Compound, Symmetry, Method, Result
tetragonal Ba4AgAu, P4/mmm, r²SCAN, absorption of a small sphere in water (400 to 700 nm) 38 μm²/μm³; absorption of a small sphere in water (700 to 1350 nm) 8.7 μm²/μm³
monoclinic Na4FeSbO6, C2, r2SCAN+U, net moment 0.0 μB per atom